Computed values

RhGe2 (Fm-3m, No. 225) by r2SCAN (remark: doubtful) => transverse sound velocity vt of the polycrystalline aggregate 1.514 km/s, θD from the mean sound velocity 199.5 K
Ru2CoNiAl4 (Immm) by SevenNet-0 (machine-learned potential) => transverse sound velocity vt of the polycrystalline aggregate 2.619 km/s, θD from the mean sound velocity 375.8 K